DFT results

According to HSE06-D3(BJ)//r²SCAN+rVV10, the etch step (*O)2Si(OH)2 + H2O(g) → (*O)Si(OH)3 + *OH (H2O breaking the Si-O back bond; once the site has reacted with 1 H2O) on amorphous SiO2 surface with 1.4 free OH/nm² (Si site with initial Si-O bond lengths of 1.61, 1.63, 1.63 and 1.64 Å, cleavage of the 1.61 Å bond, 1.45 nm² surface cell) (remark: r2SCAN+rVV10 missed its lab check on barriers; one patch of a glass that a learned potential made; one site of one small amorphous model; the surface is metastable, as it has a lower form) has an activation barrier relative to the adsorbed reactants of 1.68 eV, a ΔE‡ measured from the separated reactants of 0.99 eV and a ΔE‡_rev of 1.36 eV.
According to HSE06, a P-for-Ge substitution (P_Ge) in Ge4SeS3 (space group #2) (chemically ordered alloy, 2i lattice site, coordination shell of 2 S and 1 Se with mean radius 2.47 Å) has a nearest-neighbour P–S distance, charge state +1 of 2.14 Å, a distance of the P atom from the lattice site, charge +1 of 0.33 Å, a nearest-neighbour P–S distance, charge state -1 of 2.15 Å and a distance of the P atom from the lattice site, charge -1 of 0.84 Å.